{"compound": "otherwise H-covered Si(110)", "system": "band of the umbrella of CH3 bonded to Si (one mode per cell) at the reacting site before the step SiH2CH3* → SiH* + CH4(g) (at two bonded surface atoms (Si-SiH2CH3 and Si-H)), 1.3 nm² cell", "method": "r2SCAN+rVV10", "harmonic frequency [cm-1]": 1261, "harmonic wavenumber ν̃ of the deuterated analogue (D instead of H) [cm-1]": 987}